crystal  space group  system  theory  remark  result
AlCdO₄Sc  #160  fixed ScZnAlO₄ cell  HSE06  -  calculated Eg (direct) 4.235 eV
Ag₂GaInSe₃Te  #1  -  r2SCAN-L  -  calculated energy band gap 0.47 eV
Co2AgAl  P3m1  -  HSE06  -  average DOS within approximately ±0.2 eV of the Fermi level 0.188 states/eV per atom; spin polarization ratio near the Fermi energy -5.61 %; largest local spin magnetic moment μ_spin 2.342 Bohr magnetons
Cu₂LaNi₃  #191  (0001)-plane biaxial strain: -1.2%  PBEsol  without LO-TO splitting  highest Γ-point phonon frequency 302 cm⁻¹